Computed values

## monoclinic hafnium dioxide, sulfur atom occupying an oxygen lattice site neighboring a tin atom occupying a hafnium lattice site, charge -2, on the O site with 3 Hf at 2.04 to 2.14 Å, atom: Sn with 6 O at 2.15 to 2.69 Å and 1 S at 2.65 Å, part of the defect
PBEsol ΔSCF on r2SCAN geometries results
remark: such values missed their lab check, which had only other elements
ΔE_B(Sn 3d) relative to Sn_Hf (q = 0): -2.08 eV